[HSE06] ilmenite-type sodium manganese trichloride(10-11) surface, 21.6 Å film: magnetic moment = 1.0 μB/atom
[PBEsol] NdY3S6 (space group P21/m), (001) surface, 10.6 Å film: magnetic moment = 0.3 μB/atom
[PBEsol] Ni2PtCo5 (space group No. 8): magnetic moment = 1.2 μB/atom
[r2SCAN] CuAg2Co(11-20) surface (space group No. 160), 5.4 Å film: magnetic moment = 0.5 μB/atom
[PBEsol] La2NiTiO6 (space group R-3), (11-20) surface, 11.1 Å film (remark: not the ground state): magnetic moment = 0.2 μB/atom
[r2SCAN] GaVO2, (11-20)-oriented slab, about 8 Å thick (on the ordered crystal's own axes), with In for the outermost Ga (remark: doubtful): magnetic moment = 0.1 μB/atom
[LDA] Ga3InCo8Fe4 (space group No. 221): magnetic moment = 1.2 μB/atom
[r2SCAN] Cu2ErSi2 (space group No. 139): magnetic moment = 0.5 μB/atom